Within GGA-PBE, Li₂ClI(112̄0) surface [R3̄m, No. 166] (8.0-Å-thick slab) is found to have a surface energy per unit area of 0.07 J m⁻².

rutile TiO₂(100) surface (6.9-Å-thick slab) was studied in DFT-LDA, where its surface energy per unit area equals 1.27 J m⁻². Experimentally, TiO2 (rutile, P42/mnm) has a mean surface energy of 2.2 J/m² (calorimetry).

Within GGA-PBE, the (001) surface of theta-Al2O3 [C2/m] (22.0 Å film) is found to have a surface energy per unit area of 1.45 J m⁻². In the lab, Al2O3 (phase not stated) shows a mean surface energy of 0.905 J/m² (face).

TiPdSi₂(010) surface [P2₁/m, No. 11] (5.3-Å-thick slab) was studied in PET-OMat-S (machine-learned potential), where its surface energy per unit area equals 1.27 J m⁻².

Within r²SCAN, a (001) slab of clausthalite (PbSe) (15.6-Å-thick slab) is found to have a surface energy per unit area of 0.25 J m⁻².

The (110) surface of WGeSi [I4mm] (11.6 Å film) was studied in r²SCAN (remark: doubtful: it includes the strain energy of another functional's geometry), where its surface energy per unit area equals 2.13 J m⁻².

Within r2SCAN+rVV10, InAlPAs(112̄0) surface [R3m, No. 160] (16.3-Å-thick slab) (remark: doubtful: it includes the strain energy of another functional's geometry) is found to have a surface energy per unit area of 0.77 J m⁻².

WMo₂(0001) surface [P3̄m1, No. 164] (8.2-Å-thick slab) was studied in MACE-MPA-0 (machine-learned potential), where its surface energy per unit area equals 3.33 J m⁻².

Within GGA-PBEsol, K(001) surface [Im3̄m, No. 229] (7.8-Å-thick slab) is found to have a surface energy per unit area of 0.13 J m⁻². In the lab, K (bcc, Im-3m) shows a mean surface energy of 0.149 J/m².

Within SCAN, the (0001) surface of SnO2 [P3221] (10.4 Å film) (remark: doubtful: it includes the strain energy of another functional's geometry) is found to have a surface energy per unit area of 0.70 J m⁻².

Within GGA-PBE, the (0001) surface of alpha-quartz GeO2 [P3221] (7.6 Å film) (remark: doubtful: it includes the strain energy of another functional's geometry) is found to have a surface energy per unit area of 0.84 J m⁻².

Within PET-MAD-S 1.6 (machine-learned potential), HfN(101̄0) surface [P6₃/mmc, No. 194] (5.4-Å-thick slab) is found to have a surface energy per unit area of 2.38 J m⁻².

Within GGA-PBEsol, the (10-10) surface of hcp Ir [P63/mmc] (7.1 Å film) is found to have a surface energy per unit area of 2.66 J m⁻².

Within MACE-MPA-0 (machine-learned potential), alpha-cristobalite SiO₂(001) surface [P4₁2₁2, No. 92] (5.2-Å-thick slab) is found to have a surface energy per unit area of 1.90 J m⁻². Experimentally, SiO2 (amorphous) has a mean surface energy of 0.27 J/m² (surface enthalpy).

Within MEAM (force field), Pt2Mo-type VNi₂(110) surface (6.1-Å-thick slab) is found to have a surface energy per unit area of 2.00 J m⁻².

The (110) surface of HfZrO4 [I41/a] (7.1 Å film) was studied in GGA-PBE, where its surface energy per unit area equals 1.00 J m⁻².

Within GGA-PBEsol, In₃GaAs₂Sb₂(010) surface [Cm, No. 8] (4.4-Å-thick slab) is found to have a surface energy per unit area of 0.42 J m⁻².

Within r²SCAN, RbNaF₂(110) surface [P4/mmm, No. 123] (5.3-Å-thick slab) is found to have a surface energy per unit area of 0.10 J m⁻².

Within PW91, Au₃CuSn₄(100) surface [C2/m, No. 12] (16.5-Å-thick slab) is found to have a surface energy per unit area of 0.94 J m⁻².

The (100) surface of W3GeSi5 [Fmm2] (6.8 Å film) was studied in r2SCAN+SOC (remark: doubtful: it includes the strain energy of another functional's geometry), where its surface energy per unit area equals 2.27 J m⁻².

Within SevenNet-l3i5 (machine-learned potential), GdS(110) surface [Fm3̄m, No. 225] (5.9-Å-thick slab) (remark: not the ground state) is found to have a surface energy per unit area of 1.00 J m⁻².

The (100) surface of NdAu2Si2 [I4/mmm] (4.3 Å film) was studied in r²SCAN (remark: not the ground state; doubtful: it includes the strain energy of another functional's geometry), where its surface energy per unit area equals 1.16 J m⁻².

Within r²SCAN, CuAuSn(001) surface [I4/mmm, No. 139] (12.8-Å-thick slab) (remark: doubtful: it includes the strain energy of another functional's geometry) is found to have a surface energy per unit area of 0.72 J m⁻².

Within r²SCAN, Ag₂CuSn(010) surface [P2₁/m, No. 11] (9.3-Å-thick slab) (remark: doubtful: it includes the strain energy of another functional's geometry) is found to have a surface energy per unit area of 0.76 J m⁻².